DFT results

When Sr₃GaGe₃ (space group Imm2) is calculated with r²SCAN, the formation energy from the elements is -0.7 eV per atom.

We ran r²SCAN on Pd(HF₂)F₄ (space group C2/m) and found that its calculated energy band gap is 0.4 eV.